First-principles data

PS$_{3}$F (space group Pc, no. 7), biaxial ε$_{∥}$ = +2.4%, (100) plane
functional: r2SCAN+D3(BJ)
electron band mass: 1.42 m_0

ordered GaSe$_{0.75}$S$_{0.25}$ (space group P6$_{3}$mc, no. 186)
functional: DFT (r2SCAN)
theoretical smallest direct gap: 1.567 eV

KBeP (space group P63/mmc)
functional: DFT (r2SCAN)
formation enthalpy: -0.56 eV per atom

RuGe (space group Pnma, no. 62)
functional: DFT (r2SCAN)
D$_{calc}$: 9.795 g/cc
mean NN distance: 2.495 angstrom
a-axis length: 5.929 angstrom
b-axis length: 3.074 angstrom
unit-cell parameter c: 6.463 angstrom
smallest separation between any ruthenium atom and another atom: 2.495 angstrom

PbTiO3 (space group R3m), on the lattice of PbHfO3
functional: TASK
median optical transition energy: 7.133 eV

La$_{4}$AgZn$_{2}$Al (space group C2/m, no. 12), ordered C2/m structure
functional: WC
DOS within ~0.4 eV of E$_{F}$: 0.901 states/eV per atom

MgAuSb (space group F-43m), -1% biaxial strain in the (001) plane
functional: TM
V/N: 22.0 A^3/atom

TiV$_{2}$MoO$_{6}$ (space group R3, no. 146)
functional: vdW-DF2
remark: doubtful
largest single-site spin moment (m$_{max}$): 1.491 Bohr magnetons

MoPd$_{8}$ (space group I4/mmm, no. 139), biaxial ε$_{∥}$ = +0.75%, (001) plane
functional: r2SCAN+SOC
theoretical band gap E$_{g}$: 0.00 eV

NiPt2Cu3 (space group Pmmm)
functional: SevenNet-l3i5 (machine-learned potential)
remark: without LO-TO splitting
maximum zone-center phonon frequency (no LO-TO splitting): 234 cm-1

MoAlO$_{2}$ (space group R-3m, no. 166)
functional: hybrid DFT (HSE06)
theoretical band gap E$_{g}$: 0.00 eV

Ni$_{2}$AuSn$_{4}$ (space group R-3m, no. 166), at a pressure of 4 GPa
functional: DFT (PBEsol)
V/N: 18.7 A^3/atom

HoLa2O4Cl (space group P4/mmm)
functional: Hartree-Fock
magnetic moment: 0.50 Bohr magnetons per atom

Na$_{2}$RbAsF$_{6}$ (space group Fm-3m, no. 225)
functional: DFT (r2SCAN)
median optical transition energy: 9.523 eV

Nb$_{6}$Mo$_{5}$Pt (space group Immm, no. 71)
functional: DFT (PBEsol)
DOS within ~0.4 eV of E$_{F}$: 0.599 states/eV per atom

AuCl3 (space group P21/c), +3% biaxial strain in the (001) plane, other dimensions held
functional: rev-vdW-DF2
elastic strain energy: 2.060 meV atom⁻¹
avg. in-plane stress (+ = tension): 0.637 GPa

Ru$_{2}$Ir$_{3}$Co (space group Amm2, no. 38), -2% [100] uniaxial strain
functional: DFT (PBEsol)
V/N: 13.1 A^3/atom

Ti3Sn (space group Pm-3m)
functional: MACE-MPA-0 (machine-learned potential)
K$_{0}$: 114 GPa

Tl₂WBr₆ (space group Fm3̄m), (111) biaxial strain, ε = -1%
functional: DFT (PBEsol)
V/N: 28.5 A^3/atom

MgAu2SiS4 (space group I-42m)
functional: DFT (PBEsol)
remark: without LO-TO splitting
maximum zone-center phonon frequency (no LO-TO splitting): 475 cm-1

SnS2, sheet
functional: MS2
electron affinity χ: 5.00 eV

Mo$_{2}$WAl (space group P4/mmm, no. 123)
functional: optPBE-vdW
DOS within ~0.2 eV of E$_{F}$: 0.954 states/eV per atom
average v$_{F}$: 3.229 10⁵ m/s
shear modulus (VRH average): 75.00 GPa
E$_{VRH}$: 201.8 GPa
c$_{11}$: 284.8 GPa
c$_{12}$: 176.8 GPa

InAl$_{3}$P$_{3}$Sb (space group Pmm2, no. 25)
functional: PBEsol0
theoretical band gap E$_{g}$: 2.09 eV

ordered In$_{0.5}$Ga$_{0.5}$P (space group P3m1, no. 156)
functional: PET-OMat-S (machine-learned potential)
formation enthalpy: -0.29 eV per atom